1. Sr6MgAg [I4/mmm], (100) surface, 8.6 Å film: r2SCAN E_surf 0.41 J m-2
2. HfPd14Ag [P4/mmm], neutral Pd vacancy (site 1 of 5), 32-atom cell: r2SCAN+SOC density of states within about 0.4 eV of the Fermi energy 1.005 states/eV per atom
3. Heusler TaCo₂Al, W incorporated on the Al sublattice, 1-in-8 replacement: OFR2 density of states within about 0.4 eV of the Fermi energy 0.297 states/eV per atom, spin polarisation of the electronic states near the Fermi level 74.64 %, total spin magnetic moment of the cell 18.98 μ_B, largest atomic spin magnetic moment 1.267 μ_B
4. triclinic Bi₄V₂O₁₁ [#2], neutral vacancy on the O sublattice (site 5 of 6), 34-atom supercell, referenced to the pure elements: r2SCAN+D3(BJ) (remark: doubtful: it includes the strain energy of another functional's geometry) defect formation enthalpy ΔH_f 3.77 eV
5. tetragonal SnSi₄CGe₄ [#119], neutral Sn interstitial, 50-atom supercell, referenced to the pure elements: PET-OMat-S (machine-learned potential) defect formation enthalpy ΔH_f 3.17 eV
6. hexagonal Ti₃AlN₂ [#194], neutral vacancy on the N sublattice, cell size N_atoms = 48: r2SCAN+rVV10 density of states within about 0.4 eV of the Fermi energy 0.450 states/eV per atom
7. trigonal InGeS₃ [#162], 2D form, 1-layer slab: PBEsol+D3(BJ) conduction band minimum below the vacuum level 4.42 eV
8. monoclinic Al₆As₅Se [#12]: HISS cell volume per atom 18.0 Å3/atom
9. VTe₅, 2D form: HSE06 electron work function 4.33 eV
10. La3Cu4Zn7 [C2/m], neutral Zn vacancy (next to 3 Cu and 5 Zn), 28-atom cell, from the pure elements: r2SCAN+SOC (remark: doubtful: it includes the strain energy of another functional's geometry) defect formation enthalpy ΔH_f 1.36 eV
11. orthorhombic Y₄BS₃ [#65]: r2SCAN ΔE_f -1.92 eV/atom
12. WIr8 [I4/mmm]: PET-MAD-S 1.6 (machine-learned potential) Hill shear modulus 188.5 GPa, VRH-averaged elastic modulus E 460.8 GPa, c11 534.7 GPa, c12 114.6 GPa, c13 177.6 GPa, c33 481.2 GPa
13. wolframite-type gallium orthoniobate, (010)-oriented surface, 5.6 Å thin film: PBEsol (remark: doubtful: the cells may differ in a second way, such as a distortion that only some of them made, so their differences needn't come from the stated change) calculated electronic band gap 3.60 eV
14. tetragonal Ba₂HfO₄ [#139], Lu incorporated on the Hf sublattice, 1-in-5 replacement: r2SCAN cell parameter a 4.189 Å, lattice parameter c 13.42 Å, average of the 6 shortest interatomic distances from the doping site 2.172 Å, ΔV_atom/V_atom 1.357 %
15. monoclinic InGaSe₃ [#12]: HSE03 calculated electronic band gap 1.31 eV
16. WO2 [Fm-3m], In substituting for W, 1 in 8: r2SCAN density of states within about 0.4 eV of the Fermi energy 1.061 states/eV per atom